compound & space group & theory & result \\
\hline
Cd(OH)Cl (cadmium chloride hydroxide) & No. 186 & r²SCAN+rVV10 & mean Bader basin volume (Cd) 15.2 Å³; mean Bader basin volume (O) 15.0 Å³; mean Bader basin volume (H) 2.2 Å³; mean Bader basin volume (Cl) 26.4 Å³ \\
CaLaCuS3 & Pnma & r²SCAN & mean Bader basin volume (Ca) 13.6 Å³; mean Bader basin volume (La) 20.6 Å³; mean Bader basin volume (Cu) 13.0 Å³; mean Bader basin volume (S) 26.7 Å³ \\